Simulation summary

compound; space group; system; theory; remark; result
monoclinic HfO2; P21/c; interstitial Ti, charge +1, spin 1/2, about Ci symmetry, nucleus: Ti with 6 O at 2.02 to 2.52 Å and 2 Hf at 2.51 Å, part of the defect and with the most spin; HSE06; -; "net unpaired spin inside the atomic Voronoi polyhedron 0.697 electrons; integrated s spin density inside the atomic PAW sphere 0.010 electrons; local p-channel spin population (PAW-sphere projection) 0.005 electrons; d-orbital spin population in the atom's PAW sphere 0.632 electrons"
beta-Si3N4; -; P_Si–C_N, charge -1, spin 1/2, on the N site with 3 Si at a mean 1.74 Å, about Cs symmetry, nucleus: Si with 4 N at 1.71 to 1.74 Å, 5.87 Å from the atom with the most spin, mean of 2 alike; PBEsol on HSE06 geometries; this charge is never the stable one; net unpaired spin inside the atomic Voronoi polyhedron 0.009 electrons
α-quartz SiO2; P3221, no. 154; V_O–Zr_Si, charge -1, spin 1/2, about C1 symmetry, nucleus: Si with 4 O at 1.58 to 1.63 Å, 3.27 Å from the atom with the most spin; PBEsol on HSE06 geometries; -; net unpaired spin inside the atomic Voronoi polyhedron 0.008 electrons
4H-SiC; P63mc, no. 186; Co_Si, 4H polytype, charge -1, spin 2, on the hexagonal site of Si, about Cs symmetry, nucleus: Co with 4 C at 1.98 to 2.00 Å, part of the defect and with the most spin; PBEsol on HSE06 geometries; "the ground state is unsure; not a gapped ground state in this method"; net unpaired spin inside the atomic Voronoi polyhedron 2.442 electrons
diamond cubic Si; Fd-3m, no. 227; Fe_i–Zn_Si, charge 0, spin 2, about Cs symmetry, nucleus: Fe with 1 Zn at 2.41 Å and 9 Si at 2.48 to 2.91 Å, part of the defect and with the most spin; PBEsol on HSE06 geometries; -; net unpaired spin inside the atomic Voronoi polyhedron 2.438 electrons
hexagonal La2O3; -; N_O, charge 0, spin 1/2, on the O site with 6 La at a mean 2.73 Å, about D3d symmetry, nucleus: La with 6 O at 2.35 to 2.73 Å and 1 N at 2.76 Å, 2.76 Å from the atom with the most spin, mean of 6 alike; DD-PBE0 on HSE06 geometries; -; net unpaired spin inside the atomic Voronoi polyhedron 0.006 electrons
zinc-blende SiGe; F-43m; B on Si's site next to a vacancy of Si, an ordered alloy, charge -1, spin 1, about Cs symmetry, nucleus: Si with 4 Ge at 2.40 to 2.41 Å, 9.67 Å from the atom with the most spin, mean of 2 alike; DD-PBE0 on HSE06 geometries; -; net unpaired spin inside the atomic Voronoi polyhedron 0.019 electrons
hexagonal GaN; -; V_Ga–F_N, charge +2, spin 3/2, about Cs symmetry, nucleus: F with 3 Ga at 2.09 to 2.14 Å, part of the defect, 3.56 Å from the atom with the most spin; PBEsol on HSE06 geometries; "a state with opposed spins is lower; the ground state is unsure"; net unpaired spin inside the atomic Voronoi polyhedron 0.006 electrons
sinoite (Si2N2O); -; C_N, charge 0, spin 1/2, about C1 symmetry, nucleus: Si with 1 O at 1.63 Å, 2 N at 1.72 to 1.73 Å and 1 C at 1.80 Å, 1.8 Å from the atom with the most spin, mean of 2 alike; r2SCAN on HSE06 geometries; -; net unpaired spin inside the atomic Voronoi polyhedron 0.012 electrons
zincite (ZnO); -; V_Zn–Sn_Zn, charge +1, spin 1/2, about C1 symmetry, nucleus: Sn with 5 O at 1.92 to 2.28 Å, part of the defect, 4.41 Å from the atom with the most spin; PBEsol on HSE06 geometries; -; net unpaired spin inside the atomic Voronoi polyhedron 0.000 electrons
ordered Hf0.5Zr0.5O2; Pc, no. 7; V_O–F_O, polar orthorhombic phase, Hf and Zr in alternate (001) planes, charge 0, spin 1/2, on the O site with 2 Hf and 1 Zr at a mean 2.11 Å and the O site with 2 Hf and 2 Zr at a mean 2.19 Å, about C1 symmetry, nucleus: F with 2 Hf at 2.19 to 2.28 Å, 1 Zr at 2.31 Å and 1 O at 2.50 Å, part of the defect, 5.12 Å from the atom with the most spin; PBEsol on HSE06 geometries; -; net unpaired spin inside the atomic Voronoi polyhedron 0.006 electrons